Simulation summary

* single Mn adatom on free-standing pristine graphene under 4% biaxial tensile strain, in its adsorbed configuration: r2SCAN+rVV10 (remark: the spin state depends on the k-mesh) Hirshfeld moment of Mn 5.52 μB, net spin moment 5.01 μB
* Mg,Mo-codoped polar orthorhombic ZrO2 (Pca2₁) with 3.12% Mg and 3.12% Mo on the cation sites, cell and ions relaxed to zero stress, single Zr30MgMoO64 SQS cell: DFT-PBEsol mean static permittivity (at fixed strain) 27.9, static permittivity along the long axis a (at fixed strain) 23.6, static permittivity along b (at fixed strain) 30.0, static permittivity along the polar axis c (at fixed strain) 30.1